[r2SCAN+rVV10 on rescaled rev-vdW-DF2 geometries] substitutional C impurity at a lattice site 4.6 Å beneath the (100) surface of Mo, C moves off-site on relaxation (remark: the same calculation in rev-vdW-DF2 missed its lab check on pure metals): ΔE_sub for C replacing Mo, with μ(C) = E(CH4, gas) − 2 E(H2, gas) and μ(Mo) = E(solid Mo) per atom = 4.17 eV
[rev-vdW-DF2] hexagonal MoSi2(10-11) surface (Si-terminated) containing one W-on-Mo point defect at a depth of 2.4 Å (remark: this method missed its lab check on pure metals): energy to replace one molybdenum atom with tungsten using the elemental solids as reservoirs = 0.52 eV, segregation energy relative to the equivalent site 4.6 Å below the surface (negative if this site is favored) = 0.03 eV
[BEEF-vdW on rescaled rev-vdW-DF2 geometries] B in place of one Ni atom 4.0 Å below the Ni/Si-terminated NiSi(111) surface, axes b < a < c (remark: the same calculation in rev-vdW-DF2 missed its lab check on pure metals): substitution energy of B for Ni (B referenced to gas-phase BH3 minus 3/2 H2, Ni to ferromagnetic bulk Ni) = 1.66 eV
[RPBE on rescaled rev-vdW-DF2 geometries] single Ge_Si defect 1.9 Å beneath the Si-terminated NbSi2(10-12) surface (remark: the same calculation in rev-vdW-DF2 missed its lab check on pure metals): energy to replace one silicon atom with germanium using the elemental solids as reservoirs = 0.54 eV, segregation energy relative to the equivalent site 4.1 Å below the surface (negative if this site is favored) = 0.08 eV
[r2SCAN+rVV10 on rescaled rev-vdW-DF2 geometries] single C_Si defect 1.5 Å beneath the Si-terminated CoSi2(111) surface (remark: the same calculation in rev-vdW-DF2 missed its lab check on pure metals; the thin clean slab is slightly more stable with its upper planes slid; a whole plane shifted sideways, so it may depend on the slab's size): ΔE_sub for C replacing Si, with μ(C) = E(CH4, gas) − 2 E(H2, gas) and μ(Si) = E(solid Si) per atom = 4.41 eV
[RPBE on rescaled rev-vdW-DF2 geometries] Sb-doped Rh(111) (one substitutional Sb in the topmost layer) (remark: the same calculation in rev-vdW-DF2 missed its lab check on pure metals): ΔE_sub (Sb from SbH3(g) − 3/2 H2(g), Rh to Rh(s)) = -2.80 eV, segregation energy relative to the equivalent site 4.3 Å below the surface (negative if this site is favored) = -1.51 eV
[RPBE on rescaled rev-vdW-DF2 geometries] Ni in place of one Si atom in the top plane of the Co/Si-terminated CoSi(100) surface (remark: the same calculation in rev-vdW-DF2 missed its lab check on pure metals; the clean slab may be magnetic; magnetic, but relaxed without spin): energy of substituting an atom from ferromagnetic solid nickel for silicon, with the removed atom going to solid silicon = 1.61 eV
[RPBE on rescaled rev-vdW-DF2 geometries] B in place of one Si atom 2.6 Å below the Si/Ti-terminated Ti5Si3(0001) surface (remark: the same calculation in rev-vdW-DF2 missed its lab check on pure metals): ΔE_sub (B from BH3(g) − 3/2 H2(g), Si to Si(s)) = 0.37 eV, segregation energy relative to the equivalent site 5.1 Å below the surface (negative if this site is favored) = -0.03 eV
[RPBE on rescaled rev-vdW-DF2 geometries] W in place of one Ru atom in the top plane of the Ru(0001) surface (remark: the same calculation in rev-vdW-DF2 missed its lab check on pure metals): energy to replace one ruthenium atom with tungsten using the elemental solids as reservoirs = -0.10 eV, segregation energy relative to the equivalent site 4.2 Å below the surface (negative if this site is favored) = 0.09 eV
[rev-vdW-DF2] Si in place of one W atom 3.1 Å below the Si-terminated tetragonal WSi2(112) surface, Si moves off-site on relaxation (remark: this method missed its lab check on pure metals; a host atom moved far off its site): energy to replace one tungsten atom with silicon using the elemental solids as reservoirs = 2.86 eV, segregation energy relative to the equivalent site 5.1 Å below the surface (negative if this site is favored) = -0.64 eV
[r2SCAN+rVV10 on rescaled rev-vdW-DF2 geometries] one arsenic atom incorporated in delta-phase Ni2Si at the silicon lattice site 3.5 Å below the (100) surface terminated by nickel, axis convention b < a < c (remark: the same calculation in rev-vdW-DF2 missed its lab check on pure metals; the clean slab may be magnetic): ΔE_sub (As from AsH3(g) − 3/2 H2(g), Si to Si(s)) = 0.48 eV
[RPBE on rescaled rev-vdW-DF2 geometries] C in place of one Si atom 4.6 Å below the Si-terminated NiSi2(111) surface, C relaxes off the site (remark: the same calculation in rev-vdW-DF2 missed its lab check on pure metals; a whole plane shifted sideways, so it may depend on the slab's size): ΔE_sub for C replacing Si, with μ(C) = E(CH4, gas) − 2 E(H2, gas) and μ(Si) = E(solid Si) per atom = 5.18 eV